Simulation summary

interstitial H near the a-Al2O3/a-InGaZn4O7 interface, 2.1 Å into the amorphous InGaZn4O7 from interface 2, bonded to 1 O at charge +1, bonded to 1 O at charge -1, Fermi level at the VBM of amorphous InGaZn4O7, against H2 molecules by HSE06 (remark: one site in one model; includes a wider rearrangement of the stack; the H stays a proton, with its electrons on the stack's own atoms; not converged with the cell's size; its depth differs with its charge; not checked against measurements) => formation energy (charge -1) 3.53 eV
Ru(CH3C(CH2)CC(CH2)CH3) adsorbed on Ru(10-11) by rev-vdW-DF2 (remark: this method missed its lab check) => formation energy (against Ru(s), CH4(g) and H2(g)) 5.06 eV
O-site N dopant in a-InGaZnO4 (270 K/ps quench), oxygen position formerly bound to zinc at 1.89, 1.95 and 2.10 Å and indium at 2.17 Å, Fermi level at the bottom of the conduction band, relative to half a molecule each of N2 and O2 by r2SCAN (remark: a learned potential made the glass; not checked against measurements, and a related check on crystals missed; one site in one model) => formation energy (charge +1) 5.18 eV, formation energy (charge -1) 3.57 eV
SiCl2I adsorbed on Si/Ti-terminated C54-TiSi2(131) (axes a < b < c) by RPBE//rev-vdW-DF2 (remark: the same calculation in rev-vdW-DF2 missed its lab check) => formation energy (against HCl(g), SiH4(g), HI(g) and H2(g)) -3.30 eV
MoO2(CH3)Br(ads) on Mo(321) by r2SCAN+rVV10//rev-vdW-DF2 (remark: the same calculation in rev-vdW-DF2 missed its lab check; some starts fell apart, so it may be short-lived) => formation energy (against Mo(s), HBr(g), CH4(g), H2O(g) and H2(g)) -5.17 eV
CC(CF3)O adsorbed on Rh(211) by rev-vdW-DF2 (remark: this method missed its lab check) => formation energy (against CH4(g), H2O(g), HF(g) and H2(g)) 4.50 eV
interstitial Cl in amorphous In-Ga-Zn oxide (In:Ga:Zn = 1:2:1), at a site where it rests at charge -1 as a chloride ion, with Cl bonded to Ga at 2.28 Å, In at 2.57 Å, Fermi level at the conduction band minimum, against ½Cl2 by DD-PBE0 (remark: a learned potential made the glass; not checked against measurements; one site in one model; includes a lasting rearrangement of the glass) => formation energy (charge -1) -2.31 eV
ScHI2 adsorbed on Al3Sc(111) exposing both Al and Sc atoms by RPBE//rev-vdW-DF2 (remark: the same calculation in rev-vdW-DF2 missed its lab check) => formation energy (against Sc(s), HI(g) and H2(g)) -4.45 eV
an interstitial O2 molecule in amorphous In2O3, at a site beside a void where it rests at charge 0 as a triplet O2 molecule, with O bonded to no metal, and O bonded to In at 2.54 Å, Fermi level at the conduction band minimum, against O2 gas by r2SCAN (remark: a learned potential made the glass; not checked against measurements, and a related check on crystals missed; without dispersion; one site in one model; in a larger cell the conduction band may take its electrons) => formation energy (charge -2) 0.77 eV
interstitial H near the a-Al2O3/a-In3GaZn2O8 interface, 6.8 Å from interface 2 in a-In3GaZn2O8, bonded to 1 O for q = +1 and to 1 In + 1 Zn for q = -1, EF at the VBM of a-In3GaZn2O8, relative to H2 molecules by r2SCAN (remark: one site in one model; not checked against measurements) => formation energy (charge +1) -2.64 eV, formation energy (charge -1) 2.44 eV
fluorine-on-oxygen substitutional defect in amorphous indium-gallium-zinc oxide (In:Ga:Zn molar ratio of 3:1:1), O site originally coordinated by Ga (2.00 Å) and three In (2.19, 2.32, 2.34 Å), EF at the CBM, referenced to ½F2 and ½O2 by HSE06 (relaxed in HSE06) (remark: a learned potential made the glass; not checked against measurements; one site in one model) => formation energy (charge +1) -1.17 eV, formation energy (charge -1) 0.20 eV
Ni(CH3CH(CH3)NC(CH3)NC(CH3)CH3)(iPr-amd) adsorbed on Ni-terminated δ-Ni2Si(100) (axes b < a < c), iPr-amd: N,N'-diisopropylacetamidinate by rev-vdW-DF2 (remark: this method missed its lab check; some starts fell apart, so it may be short-lived) => formation energy (against Ni(s), CH4(g), NH3(g) and H2(g)) 11.31 eV
WF(ads) on W(110) by r2SCAN+rVV10//rev-vdW-DF2 (remark: the same calculation in rev-vdW-DF2 missed its lab check) => formation energy (against W(s), HF(g) and H2(g)) -0.63 eV
PF adsorbed on Si-terminated hexagonal MoSi2(10-11) by r2SCAN+rVV10//rev-vdW-DF2 (remark: the same calculation in rev-vdW-DF2 missed its lab check) => formation energy (against HF(g), PH3(g) and H2(g)) -1.20 eV
CHCHCCH adsorbed on Ni/Si-terminated NiSi(010) (axes b < a < c) by optB88-vdW//rev-vdW-DF2 (remark: the same calculation in rev-vdW-DF2 missed its lab check) => formation energy (against CH4(g) and H2(g)) 3.96 eV
missing O atom near the interface of a SiO2 film on GaN(1-100), 1.4 Å inside amorphous SiO2 from interface 2, site coordinated by 2 Si, Fermi level at the valence band maximum of GaN, relative to O2 molecules by HISS (remark: one site in one model; not checked against measurements) => formation energy (charge +2) 1.72 eV, formation energy (charge +1) 3.97 eV, formation energy (charge 0) 5.61 eV
F on O's site in amorphous In-Ga-Zn oxide (In:Ga:Zn = 2:2:1), at an O site originally bonded to Zn at 1.91 Å, In at 2.14 Å, In at 2.18 Å, In at 2.25 Å, Fermi level at the conduction band minimum, against ½F2 and ½O2 by HSE06 (relaxed in HSE06) (remark: a learned potential made the glass; not checked against measurements; one site in one model) => formation energy (charge +1) -1.25 eV